Computed values

According to r2SCAN meta-GGA, diffusion of the interstitial H along the coincidence interface of Si-terminated CoSi2(111) with Ta-terminated WC-type TaN(0001) (matched at 7:12 surface cells, rotated by 10.9°, TaN strained by -2.2% and -2.2%) (remark: this method missed its lab check; an idealized interface) has a defect segregation energy with respect to bulk CoSi2 (negative = bound) of -1.26 eV.